First-principles data

- baddeleyite (ZrO2), N_O center, charge +2, at a 3-fold site of O, C1 symmetry: PBEsol at r²SCAN's lattice bond length r(N–O) in the defect centre 1.376 Å